InGaAsSb(010) surface (Cm, no. 8), film thickness 4.3 Å by sX-LDA => theoretical band gap 1.63 eV
Cu₂ZnSiO₄(010) surface (C2/m, no. 12), film thickness 7.0 Å by HSE06 hybrid DFT => theoretical band gap 2.33 eV